[LDA (VWN)] intermetallic Ti2Cu3Ag in #187 (remark: doubtful: it includes the strain energy of another functional's geometry): energy of mixing ΔE_mix (reference states: TiCu2 and TiAg2, both in space group P6/mmm) = 34.24 meV/atom